DFT results

Q: What does r²SCAN give for LaRhIrSnP (P4/nmm)?
A: The formation enthalpy is -0.95 eV/atom.

Q: What does r²SCAN give for orthorhombic PtBaGe₂ (Cmcm)?
A: The formation enthalpy is -0.77 eV/atom.

Task: estimate the r²SCAN result for orthorhombic ZrEuSe₃ (Pnma).
Answer: formation enthalpy -1.87 eV/atom

Q: What does r2SCAN+rVV10 give for rhombohedral Ag₂TlLiBr₆ (R3)?
A: The formation enthalpy is -0.73 eV/atom.

Q: What does r²SCAN give for orthorhombic GaInPt (Pnma)?
A: The formation enthalpy is -0.58 eV/atom.

Q: What does r²SCAN give for La3NiGaS7 (P63)?
A: The formation enthalpy is -1.86 eV/atom.

Experiment gives In2S3 (I41/amd) a formation enthalpy of -355.8 kJ/mol (298 K).
Task: estimate the r2SCAN+rVV10 result for orthorhombic In₂S₃ (indium sulphide) (Pbam).
Answer: formation enthalpy -0.70 eV/atom

Task: estimate the r²SCAN result for tetragonal Au₆AgPt (P4/mmm).
Answer: formation enthalpy -0.02 eV/atom

Task: estimate the r²SCAN result for LuRuAsO (P4/nmm).
Answer: formation enthalpy -1.99 eV/atom

Q: What does r²SCAN give for triclinic Bi₆ZnO₂₀As₄ (P1)?
A: The formation enthalpy is -1.43 eV/atom.

Q: What does r²SCAN give for monoclinic Eu₂C₃O₉ (C2)?
A: The formation enthalpy is -2.18 eV/atom.

Task: estimate the r2SCAN+U result for trigonal Mn₂ZnK₃F₉ (P-3m1).
Answer: formation enthalpy -2.97 eV/atom

Q: What does r2SCAN+rVV10 give for CsZnIn2Br5 (I4/mcm)?
A: The formation enthalpy is -1.15 eV/atom.

Q: What does r²SCAN give for hexagonal Au₃Ba₇ (P6₃mc)?
A: The formation enthalpy is -0.50 eV/atom.

Q: What does r2SCAN+U give for triclinic Ir₃CoSr₄O₁₂ (P-1)?
A: The formation enthalpy is -1.96 eV/atom.

Q: What does r²SCAN give for orthorhombic GaCa (Pnma)?
A: The formation enthalpy is -0.53 eV/atom.